Simulation summary

| Crystal | Space group | Method | Result |
|---|---|---|---|
| monoclinic CuO<sub>5</sub>TeTi | P2<sub>1</sub>/c | r2SCAN+rVV10 | formation energy from the elements -1.8 eV per atom |
| rhombohedral B<sub>2</sub>BeO<sub>4</sub> | R-3 | PBEsol | bulk modulus K 258 GPa |
| monoclinic O<sub>7</sub>Ru<sub>2</sub>V | P2<sub>1</sub>/c | r2SCAN+rVV10 | formation energy from the elements -1.6 eV per atom |
| hexagonal InPt<sub>2</sub>Sb | P-6m2 | r2SCAN+rVV10 | mass per unit volume 12.92 g/cc; energy of cohesion 4.98 eV per atom; DOS at the Fermi level 0.357 per eV per atom |